Computed values

Mg5HfAu6 in C2/m, (100) surface, 7.0 Å film
functional: MACE-MPA-0 (machine-learned potential)
surface energy: 0.70 J/m2

BaSrZn$_2$Sn$_2$(11-20) slab in P-3m1, trigonal, 9.2-Å-thick slab
functional: optB88-vdW
remark: doubtful: it includes the strain energy of another functional's geometry
surface energy: 0.80 J/m2

TiNb$_2$Mo(110) slab in F-43m, cubic, 9.1-Å-thick slab
functional: DFT (LDA)
remark: doubtful: it includes the strain energy of another functional's geometry
surface energy: 2.39 J/m2

Ca$_2$SnTe$_3$(11-20) slab in P-3m1, trigonal, 6.7-Å-thick slab
functional: HISS
remark: doubtful: it includes the strain energy of another functional's geometry
surface energy: 0.63 J/m2

YTaAl(100) slab in P4/nmm, tetragonal, 6.1-Å-thick slab
functional: optB86b-vdW
remark: doubtful: it includes the strain energy of another functional's geometry
surface energy: 1.86 J/m2

Ti$_5$Ru$_4$Al(101) slab in P4/mmm, tetragonal, 12.0-Å-thick slab
functional: hybrid DFT (HSE06)
remark: doubtful: it includes the strain energy of another functional's geometry
surface energy: 2.78 J/m2

Fe$_8$Al$_2$Si(001) slab in C2/m, monoclinic, 5.3-Å-thick slab
functional: hybrid DFT (HSE06)
remark: doubtful: it includes the strain energy of another functional's geometry
surface energy: 1.74 J/m2

W$_6$Fe$_7$ mu phase(10-11) slab, 8.0-Å-thick slab
functional: PET-OMat-S (machine-learned potential)
surface energy: 3.27 J/m2

MgPt5Pd2 in I4/mmm, (100) surface, 9.7 Å film
functional: DFT-PBEsol
surface energy: 2.15 J/m2

YScGe$_2$(010) slab in Pmc2$_1$, orthorhombic, 11.1-Å-thick slab
functional: DFT (r2SCAN)
surface energy: 1.54 J/m2

ZrTi$_2$In$_5$(100) slab in I4/mmm, tetragonal, 4.3-Å-thick slab
functional: HSEsol
remark: doubtful: it includes the strain energy of another functional's geometry
surface energy: 1.46 J/m2

Ba$_2$PoMnO$_6$(110) slab in Fm-3m, cubic, 5.8-Å-thick slab
functional: r2SCAN+rVV10
remark: not the ground state; doubtful: it includes the strain energy of another functional's geometry
surface energy: 1.13 J/m2

Ba2RuO2Se2 in C2/m, (010) surface, 8.0 Å film
functional: DFT-PBEsol
surface energy: 0.71 J/m2

Cu$_3$In(0001) slab in P6$_3$/mmc, hexagonal, 6.4-Å-thick slab
functional: PBEsol+D3(BJ)
remark: doubtful: it includes the strain energy of another functional's geometry
surface energy: 1.99 J/m2

MgHf$_2$Ni$_4$Al(11-20) slab in P-3m1, trigonal, 10.3-Å-thick slab
functional: MACE-MPA-0 (machine-learned potential)
surface energy: 1.69 J/m2

YScAsTe(11-20) slab in R3m, rhombohedral, 6.0-Å-thick slab
functional: DFT-PBEsol
surface energy: 1.17 J/m2

SrMgZn$_2$Ge$_2$(11-20) slab in P-3m1, trigonal, 4.3-Å-thick slab
functional: GAM
remark: doubtful: it includes the strain energy of another functional's geometry
surface energy: 0.49 J/m2

YNi$_2$Al$_2$(100) slab in I4/mmm, tetragonal, 7.9-Å-thick slab
functional: DFT-PBEsol
surface energy: 1.70 J/m2

RaPbTeO$_6$(11-20) slab in P312, trigonal, 8.3-Å-thick slab
functional: DFT (r2SCAN)
surface energy: 0.95 J/m2

Pb5SSe2Te2 in C2/m, (010) surface, 4.4 Å film
functional: WC
remark: doubtful: it includes the strain energy of another functional's geometry
surface energy: 0.32 J/m2

InGa$_2$As$_3$(100) slab in C2, monoclinic, 6.1-Å-thick slab
functional: SG4
remark: doubtful: it includes the strain energy of another functional's geometry
surface energy: 0.64 J/m2

Ti2Cr in I4/mmm, (101) surface, 8.7 Å film
functional: DFT-PBEsol
surface energy: 2.55 J/m2

HfNbTi$_2$O$_8$(010) slab in Cmmm, orthorhombic, 10.0-Å-thick slab
functional: HISS
remark: doubtful: it includes the strain energy of another functional's geometry
surface energy: 0.63 J/m2

Y$_3$Ru$_2$Zn(110) slab in P4/mmm, tetragonal, 9.6-Å-thick slab
functional: PET-OMat-S (machine-learned potential)
surface energy: 1.24 J/m2

MgLa$_2$Pt$_2$Al$_3$(010) slab in Cm, monoclinic, 4.3-Å-thick slab
functional: PET-MAD-S 1.6 (machine-learned potential)
surface energy: 1.37 J/m2

MgMnF$_4$(110) slab in C2/c, monoclinic, 9.2-Å-thick slab
functional: DFT-PBEsol
surface energy: 0.52 J/m2

Hf$_5$N$_4$(100) slab in I4/m, tetragonal, 7.1-Å-thick slab
functional: DFT (r2SCAN)
surface energy: 2.26 J/m2

TaCoNiSi$_3$(11-20) slab in R3m, rhombohedral, 9.6-Å-thick slab
functional: MACE-MPA-0 (machine-learned potential)
surface energy: 1.80 J/m2

Ta$_{10}$W(001) slab in C2/m, monoclinic, 18.5-Å-thick slab
functional: DFT (LDA)
remark: doubtful: it includes the strain energy of another functional's geometry
surface energy: 3.25 J/m2

FrCdI3 in C2/m, (001) surface, 12.2 Å film
functional: DFT-PBEsol
surface energy: 0.05 J/m2

CoNiSi2 in P21, (100) surface, 13.2 Å film
functional: DFT-PBEsol
surface energy: 2.18 J/m2

AgCuAu$_2$Sn$_2$(110) slab in Cmme, orthorhombic, 8.0-Å-thick slab
functional: hybrid DFT (HSE06)
remark: doubtful: it includes the strain energy of another functional's geometry
surface energy: 0.60 J/m2